DFT results

* Y4CuAg [P4/mmm]: r²SCAN real dielectric function ε1(633 nm) -3.6, imaginary part of the dielectric constant at a wavelength of 633 nm 12
* DyZn3 [Pnma]: r²SCAN real dielectric function ε1(633 nm) -1.4, imaginary part of the dielectric constant at a wavelength of 633 nm 20